Crystal, Symmetry, Case, Method, Remark, Result
theta-alumina, C2/m, "complex of a vacant O site and a Hf substitutional on Al (VO–HfAl), charge 0, spin 1/2, on the Al site with 6 O at a mean 1.93 Å and the O site with 3 Al at a mean 1.79 Å, about Cs symmetry, nucleus: O with 3 Al at 1.78 to 1.87 Å, 3.95 Å from the atom with the most spin, mean of 2 alike", PBEsol on HSE06 geometries, -, "isotropic ¹⁷O HFCC -0.99 MHz; axial component of the ¹⁷O hyperfine tensor, (A∥ − A_iso)/2 -1.02 MHz; ¹⁷O CQ 2.62 MHz; net spin within the atom's Voronoi cell 0.003 electrons"
o-hafnium oxide, Pca2_1, "complex of a Ta substitutional on Hf and a Sc substitutional on Hf (TaHf–ScHf), charge -1, spin 1/2, about C1 symmetry, nucleus: O with 1 Ta at 2.13 Å and 3 Hf at 2.13 to 2.24 Å, 2.13 Å from the atom with the most spin", r2SCAN on HSE06 geometries, the electron may be partly the host's own; in a test radical the isotropic part was over 25% off the all-electron value, "isotropic ¹⁷O HFCC -2.88 MHz; axial component of the ¹⁷O hyperfine tensor, (A∥ − A_iso)/2 -3.40 MHz"
rutile GeO2, P42/mnm, "Pd on Ge's site, charge -1, spin 1/2, about C2h symmetry, nucleus: O with 2 Ge at 1.84 to 1.86 Å and 1 Pd at 1.99 Å, 1.99 Å from the atom with the most spin, mean of 2 alike", r2SCAN on HSE06 geometries, in a test radical the isotropic part was over 25% off the all-electron value, "isotropic ¹⁷O HFCC -33.3 MHz; axial component of the ¹⁷O hyperfine tensor, (A∥ − A_iso)/2 -5.11 MHz"
monoclinic ZrO2, P21/c, "Al on Zr's site next to interstitial H, charge +1, spin 1/2, about C1 symmetry, nucleus: O with 1 Al at 1.96 Å and 3 Zr at 2.14 to 2.34 Å, 2.7 Å from the atom with the most spin", DD-PBE0 on HSE06 geometries, "a lower, rearranged state exists", "isotropic ¹⁷O HFCC -3.49 MHz; axial component of the ¹⁷O hyperfine tensor, (A∥ − A_iso)/2 -4.89 MHz; ¹⁷O CQ 1.08 MHz; net spin within the atom's Voronoi cell 0.026 electrons"
ZB indium phosphide, -, "complex of an O substitutional on P and an O substitutional on P (OP–OP), charge +1, spin 1/2, about Cs symmetry, nucleus: O with 4 In at 2.27 to 2.43 Å, part of the defect, 2.43 Å from the atom with the most spin", PBEsol on HSE06 geometries, this charge is never the stable one, "isotropic ¹⁷O HFCC -101 MHz; axial component of the ¹⁷O hyperfine tensor, (A∥ − A_iso)/2 -7.76 MHz; ¹⁷O CQ 1.32 MHz; net spin within the atom's Voronoi cell 0.082 electrons"
quartz (silica), P3_221, "complex of a Mg substitutional on Si and a Ga substitutional on Si (MgSi–GaSi), charge 0, spin 1/2, about C1 symmetry, nucleus: O with 1 O at 1.33 Å and 1 Si at 1.72 Å, 1.33 Å from the atom with the most spin", r2SCAN on HSE06 geometries, in a test radical the isotropic part was over 25% off the all-electron value, "isotropic ¹⁷O HFCC -44.5 MHz; axial component of the ¹⁷O hyperfine tensor, (A∥ − A_iso)/2 -59.7 MHz"
beta-gallium oxide, -, "complex of an O interstitial and a Zr substitutional on Ga (O(i)–Zr(Ga)), charge 0, spin 1/2, on the Ga site with 6 O at a mean 2.00 Å, about C1 symmetry, nucleus: O with 3 Ga at 1.81 to 1.97 Å, 4.41 Å from the atom with the most spin", r2SCAN on HSE06 geometries, this charge is never the stable one; in a test radical the isotropic part was over 25% off the all-electron value, "isotropic ¹⁷O HFCC -16.4 MHz; axial component of the ¹⁷O hyperfine tensor, (A∥ − A_iso)/2 -5.46 MHz"
c-indium oxide, -, "Tc substitutional on In (TcIn), charge +1, spin 3/2, on the In site with 6 O at a mean 2.18 Å, about S6 symmetry, nucleus: O with 4 In at 2.15 to 2.20 Å, 4.51 Å from the atom with the most spin, mean of 6 alike", HSE06, -, "isotropic ¹⁷O HFCC -0.31 MHz; axial component of the ¹⁷O hyperfine tensor, (A∥ − A_iso)/2 -0.13 MHz; ¹⁷O CQ 1.17 MHz; nuclear quadrupole coupling asymmetry η 0.35; net spin within the atom's Voronoi cell 0.002 electrons; p-orbital spin population in the atom's PAW sphere 0.001 electrons"
cassiterite (tin dioxide), -, "Ni substitutional on Sn (NiSn), charge -2, spin 1, about D2h symmetry, nucleus: O with 3 Sn at 2.04 to 2.09 Å, 4.69 Å from the atom with the most spin, mean of 2 alike", DD-PBE0 on HSE06 geometries, -, "isotropic ¹⁷O HFCC -3.49 MHz; axial component of the ¹⁷O hyperfine tensor, (A∥ − A_iso)/2 -0.36 MHz; ¹⁷O CQ 6.37 MHz; net spin within the atom's Voronoi cell 0.004 electrons"
cubic yttrium oxide, Ia-3, "Fe substitutional on Y (FeY), charge -2, spin 3/2, on the Y site with 6 O at a mean 2.28 Å, about C1 symmetry, nucleus: O with 4 Y at 2.23 to 2.29 Å, 3.57 Å from the atom with the most spin", PBEsol on HSE06 geometries, -, "isotropic ¹⁷O HFCC 1.49 MHz; axial component of the ¹⁷O hyperfine tensor, (A∥ − A_iso)/2 0.13 MHz; ¹⁷O CQ -0.74 MHz; net spin within the atom's Voronoi cell -0.017 electrons"
periclase (magnesium oxide), -, "Au substitutional on Mg (AuMg), charge +1, spin 1, about Oh symmetry, nucleus: O with 5 Mg at 2.09 to 2.14 Å and 1 Au at 2.17 Å, 2.17 Å from the atom with the most spin, mean of 6 alike", r2SCAN on HSE06 geometries, in a test radical the isotropic part was over 25% off the all-electron value, "isotropic ¹⁷O HFCC -37.7 MHz; axial component of the ¹⁷O hyperfine tensor, (A∥ − A_iso)/2 -14.9 MHz"
HfZrO4, Pc, "La on Hf's site next to a vacancy of O, polar orthorhombic phase, Hf and Zr in alternate (001) planes, charge 0, spin 1/2, on the O site with 2 Hf and 1 Zr at a mean 2.11 Å, about C1 symmetry, nucleus: O with 2 Hf at 2.03 to 2.24 Å and 1 Zr at 2.15 Å, 4.02 Å from the atom with the most spin", PBEsol on HSE06 geometries, -, "isotropic ¹⁷O HFCC -5.90 MHz; axial component of the ¹⁷O hyperfine tensor, (A∥ − A_iso)/2 -1.65 MHz; ¹⁷O CQ 1.45 MHz; net spin within the atom's Voronoi cell 0.033 electrons"